Simulation summary

formula & space group & measured & theory & result \\
\hline
CaZrNi2Si2 & P-3m1 & - & r2SCAN & density 4.93 g/cm³; energy above the convex hull of competing phases 43 meV atom⁻¹; crystal binding energy relative to isolated atoms 5.13 eV per atom; DOS at E$_{F}$ 0.33 per eV per atom \\
tetragonal Ta$_{8}$Ti & I4/mmm, no. 139 & - & r2SCAN & density 15.38 g/cm³; energy above the convex hull of competing phases 38 meV atom⁻¹; crystal binding energy relative to isolated atoms 7.56 eV per atom; DOS at E$_{F}$ 1.42 per eV per atom \\
tetragonal CdBaCl$_{4}$ & I4$_{1}$/a, no. 88 & - & r²SCAN+rVV10 & density 3.71 g/cm³; energy above the convex hull of competing phases 34 meV atom⁻¹; crystal binding energy relative to isolated atoms 3.66 eV per atom \\
monoclinic MnGdTeO$_{6}$ & C2/c, no. 15 & - & r2SCAN & density 6.32 g/cm³; energy above the convex hull of competing phases 22 meV atom⁻¹; crystal binding energy relative to isolated atoms 5.14 eV per atom \\
trigonal TiTeS & P3m1, no. 156 & - & r²SCAN+rVV10 & density 4.90 g/cm³; energy above the convex hull of competing phases 15 meV atom⁻¹; crystal binding energy relative to isolated atoms 4.69 eV per atom; DOS at E$_{F}$ 0.33 per eV per atom \\
monoclinic InMnCuSe$_{3}$ & Cm, no. 8 & - & r²SCAN+rVV10 & density 5.35 g/cm³; energy above the convex hull of competing phases 24 meV atom⁻¹; crystal binding energy relative to isolated atoms 3.70 eV per atom \\
monoclinic Zr$_{4}$C$_{2}$O & C2/m, no. 12 & - & r²SCAN+rVV10 & density 6.66 g/cm³; energy above the convex hull of competing phases 55 meV atom⁻¹; crystal binding energy relative to isolated atoms 7.49 eV per atom; DOS at E$_{F}$ 0.35 per eV per atom \\
GdTa3O9 & Pnma & - & r2SCAN & density 9.14 g/cm³; energy above the convex hull of competing phases 10 meV atom⁻¹; crystal binding energy relative to isolated atoms 7.40 eV per atom \\
triclinic Cu$_{3}$RuSi$_{8}$P$_{12}$ & P1, no. 1 & - & r2SCAN & density 3.44 g/cm³; energy above the convex hull of competing phases 95 meV atom⁻¹; crystal binding energy relative to isolated atoms 4.23 eV per atom \\
ZrTiPd & Amm2 & - & r²SCAN+rVV10 & density 7.60 g/cm³; energy above the convex hull of competing phases 49 meV atom⁻¹; crystal binding energy relative to isolated atoms 5.54 eV per atom; DOS at E$_{F}$ 1.11 per eV per atom \\
Sb2Te3 & P-3m1 & Sb2Te3 (R-3m): density 6.29 g/cm³ (solid at its melting point), cohesive energy 2.53 eV per atom (heats of formation) & r²SCAN+rVV10 & density 6.23 g/cm³; energy above the convex hull of competing phases -31 meV atom⁻¹; crystal binding energy relative to isolated atoms 2.75 eV per atom \\
orthorhombic Cu$_{4}$LaSr & Pmmm, no. 47 & - & r2SCAN & density 6.25 g/cm³; energy above the convex hull of competing phases 39 meV atom⁻¹; crystal binding energy relative to isolated atoms 3.65 eV per atom; DOS at E$_{F}$ 0.65 per eV per atom \\
monoclinic Mn$_{8}$CoCa$_{8}$Si$_{7}$O$_{32}$ & Cm, no. 8 & - & HSE06 & density 3.55 g/cm³; energy above the convex hull of competing phases 23 meV atom⁻¹ \\
monoclinic Cu$_{2}$B$_{2}$TeS$_{3}$ & C2, no. 5 & - & r2SCAN & density 4.90 g/cm³; energy above the convex hull of competing phases 119 meV atom⁻¹; crystal binding energy relative to isolated atoms 4.15 eV per atom \\
Bi2SnTe4 & R-3m & density 7.49 g/cm³ (trigonal, calculated from lattice parameters) & rev-vdW-DF2 & density 7.32 g/cm³; energy above the convex hull of competing phases -5 meV atom⁻¹ \\
Cu5Ge & R32 & - & PBEsol & density 9.10 g/cm³; energy above the convex hull of competing phases -4 meV atom⁻¹; DOS at E$_{F}$ 0.30 per eV per atom \\
Rh4Pt5 & I4/mmm & - & r2SCAN & density 17.42 g/cm³; energy above the convex hull of competing phases 5 meV atom⁻¹; crystal binding energy relative to isolated atoms 5.60 eV per atom; DOS at E$_{F}$ 1.48 per eV per atom \\
trigonal GaVTiC & P-3m1, no. 164 & - & r2SCAN & density 5.91 g/cm³; energy above the convex hull of competing phases 9 meV atom⁻¹; crystal binding energy relative to isolated atoms 5.65 eV per atom; DOS at E$_{F}$ 0.34 per eV per atom \\
tetragonal Tb$_{4}$As$_{3}$Se & I4/mmm, no. 139 & - & r²SCAN+rVV10 & density 8.03 g/cm³; energy above the convex hull of competing phases 1 meV atom⁻¹; DOS at E$_{F}$ 0.20 per eV per atom \\
tetragonal Hf$_{7}$CeBa$_{16}$O$_{32}$ & P4/mmm, no. 123 & - & PBE0 & density 7.18 g/cm³; energy above the convex hull of competing phases 8 meV atom⁻¹ \\
monoclinic V$_{3}$CaO$_{6}$ & P2$_{1}$/c, no. 14 & - & r²SCAN+U & density 4.45 g/cm³; energy above the convex hull of competing phases 2 meV atom⁻¹ \\
tetragonal AlTa$_{8}$ & I4/mmm, no. 139 & - & PBEsol & density 15.57 g/cm³; energy above the convex hull of competing phases 51 meV atom⁻¹; DOS at E$_{F}$ 1.08 per eV per atom \\
orthorhombic Cu$_{3}$Er$_{2}$Si & Pmm2, no. 25 & - & r2SCAN & density 8.71 g/cm³; energy above the convex hull of competing phases 47 meV atom⁻¹; DOS at E$_{F}$ 0.51 per eV per atom \\
cubic Cd$_{15}$PbSe$_{16}$ & Im-3m, no. 229 & - & B3LYP & density 6.64 g/cm³; energy above the convex hull of competing phases 223 meV atom⁻¹ \\
Ti4NbC4 & C2/m & - & r2SCAN & density 5.30 g/cm³; energy above the convex hull of competing phases 0 meV atom⁻¹; crystal binding energy relative to isolated atoms 7.10 eV per atom; DOS at E$_{F}$ 0.30 per eV per atom \\
cubic TiZr$_{3}$N$_{4}$ & Pm-3m, no. 221 & - & r2SCAN & density 6.80 g/cm³; energy above the convex hull of competing phases 63 meV atom⁻¹; crystal binding energy relative to isolated atoms 7.00 eV per atom; DOS at E$_{F}$ 0.37 per eV per atom \\
cubic PdCa$_{3}$N & Pm-3m, no. 221 & - & r2SCAN & density 3.67 g/cm³; energy above the convex hull of competing phases 58 meV atom⁻¹; crystal binding energy relative to isolated atoms 3.78 eV per atom; DOS at E$_{F}$ 0.47 per eV per atom \\
CuZn2InSe4 & I-42m & - & r2SCAN & density 5.49 g/cm³; energy above the convex hull of competing phases 5 meV atom⁻¹; crystal binding energy relative to isolated atoms 3.12 eV per atom \\
rhombohedral ZrGeTe$_{3}$ & R-3, no. 148 & - & r2SCAN & density 5.81 g/cm³; energy above the convex hull of competing phases 149 meV atom⁻¹; crystal binding energy relative to isolated atoms 3.80 eV per atom \\
monoclinic GaBi$_{2}$O$_{5}$ & C2/c, no. 15 & - & HSE06 & density 7.59 g/cm³; energy above the convex hull of competing phases 100 meV atom⁻¹ \\
low-temperature monoclinic BiBaO$_{3}$ & P2$_{1}$/c, no. 14 & BiBaO3 (orthorhombic): density 7.88 g/cm³ & r2SCAN & density 7.90 g/cm³; energy above the convex hull of competing phases -21 meV atom⁻¹; crystal binding energy relative to isolated atoms 4.56 eV per atom \\
orthorhombic In$_{2}$Ba$_{2}$O$_{5}$ & - & - & r²SCAN+rVV10 & density 6.40 g/cm³; energy above the convex hull of competing phases 10 meV atom⁻¹; crystal binding energy relative to isolated atoms 5.04 eV per atom \\